Simulation summary

At the DFT-HSE06 level, Ruddlesden-Popper MnSr2O4 (remark: not the ground state) shows a theoretical VBM–CBM gap of 1.2 eV. At the DFT-PBEsol level, In2AlGaP3As [Cm] shows a theoretical VBM–CBM gap of 0.9 eV. At the DFT-r2SCAN level, Au5Cr [Cmmm] ((001) in-plane biaxial strain of -2.25%) shows a theoretical VBM–CBM gap of 0.0 eV. According to DFT-HSE06, CdCaK2P2 [P-4m2] has a theoretical VBM–CBM gap of 1.7 eV. According to r2SCAN+rVV10, Mn2CuAs2O8 [P-1] (remark: doubtful: the gap is so narrow that the bands may be crossed or inverted) has a theoretical VBM–CBM gap of 0.0 eV. According to r2SCAN+D3(BJ), ScLiBr4 [P2/m] has a theoretical VBM–CBM gap of 2.7 eV. According to DFT-HSE06, Zn2Au3CdMg2 [Immm] has a theoretical VBM–CBM gap of 0.0 eV. Experimentally, unstrained ZnSnP2 (chalcopyrite, I-42d) has a band gap of 1.6 eV (direct, approximate value). According to DFT-r2SCAN, zinc tin phosphide [P-4m2] ((001) in-plane biaxial strain of +1.6%) has a theoretical VBM–CBM gap of 0.8 eV. At the DFT-HSE06 level, Zn3Si [Pmm2] (on the lattice of Cu3Si) shows a theoretical VBM–CBM gap of 0.0 eV. Experimentally, unstrained RuAs2 (Pnnm) has an optical gap of 0.8 eV (300 K, direct, approximate). According to DFT-HSE06, marcasite-type ruthenium diarsenide [Pnnm] (uniaxially strained by +1% along [001]) has a theoretical VBM–CBM gap of 0.9 eV. At the DFT-HSE06 level, YLiRb2Cl6 [Fm-3m] shows a theoretical VBM–CBM gap of 6.4 eV. In the lab, unstrained V3Ge (A15, Pm-3n) shows a band gap of 0 eV (a metal, no gap). At the DFT-HSE06 level, Cr3Si-type V3Ge (uniaxially strained by -1% along [001]) shows a theoretical VBM–CBM gap of 0.0 eV. In experiments on MgSe (zincblende, F-43m), the band gap is 4.0 eV. At the evGW0@PBEsol level, wurtzite magnesium selenide shows a theoretical VBM–CBM gap of 4.4 eV. At the HSE12s level, NiCoB2 [Amm2] (at 4 GPa) shows a theoretical VBM–CBM gap of 0.0 eV. According to DFT-PBEsol, NaAgF2 [C2/m] has a theoretical VBM–CBM gap of 2.0 eV. According to r2SCAN+SOC, HfNbMo2C4 [Cmmm] has a theoretical VBM–CBM gap of 0.0 eV. According to MS2, AlGa3Ba [I4mm] has a theoretical VBM–CBM gap of 0.0 eV. According to DFT (LDA), GaAl6N4As3 [R3m] has a theoretical VBM–CBM gap of 0.0 eV. According to v2-sregTM, ZrV3C4 [Pmm2] (on the lattice of TiV3C4) has a theoretical VBM–CBM gap of 0.0 eV. At the DFT-r2SCAN level, CuIr2Mo [I4/mmm] shows a theoretical VBM–CBM gap of 0.0 eV. At the DFT-HSE06 level, Ta2YLuO8 [P2] shows a theoretical VBM–CBM gap of 5.8 eV. At the HSE03 level, SnIn2S [R-3m] shows a theoretical VBM–CBM gap of 0.0 eV. According to DFT-HSE06, Al5Ta3 [Cmmm] has a theoretical VBM–CBM gap of 0.0 eV. At the DFT (LDA) level, CsRbAs2F8 [C2] shows a theoretical VBM–CBM gap of 4.6 eV. At the DFT-HSE06 level, Sn4NiCo [R-3m] shows a theoretical VBM–CBM gap of 0.0 eV. According to RS-DDH, Bi2BeK2Cs2 [R-3m] has a theoretical VBM–CBM gap of 1.3 eV. According to DFT-PBEsol, Rb2Cs2IBr3 [Cm] has a theoretical VBM–CBM gap of 3.7 eV. According to DFT-HSE06, AuV2C [R3m] has a theoretical VBM–CBM gap of 0.0 eV. At the DFT-PBEsol level, Lu4N3 [I4/mmm] shows a theoretical VBM–CBM gap of 0.0 eV. According to PBE0, AuGeAs [R3m] (lattice parameters set to AuSiAs values) has a theoretical VBM–CBM gap of 1.4 eV. As measured, unstrained TiSi2 (C49, Cmcm) has a band gap of 0 eV (metallic, no gap). According to PBEsol+DMFT, C49-titanium disilicide ((100) in-plane biaxial strain of -1%) has a theoretical VBM–CBM gap of 0.0 eV. According to GW (G₀W₀@HSE06), KLi2P [R-3m] has a theoretical VBM–CBM gap of 2.0 eV.